Simulation summary

OH-terminated m-ZrO2(-111) (4.5 bridging OH nm⁻²), N atom (in C10H31N5Ta; bonded to H, 2 C and Ta; donating an H bond to O) of reacted Ta(NMe2)5 (turned into C10H31N5Ta (with H from the slab, on O)), θ = 0.75 nm⁻² by HSE06 ΔSCF on r²SCAN+rVV10 geometries (remark: not checked against measurements; other products may be lower) -> shift of the N 1s binding energy relative to N bonded to 2 C and Ta in gaseous Ta(NMe2)5, mean over 5 alike atoms 1.36 eV